Computed values

Task: estimate the MACE-MPA-0 (machine-learned potential) result for a two-dimensional crystal of AlN (aluminum nitride).
Answer: average two-dimensional elastic modulus E2D 104.7 N/m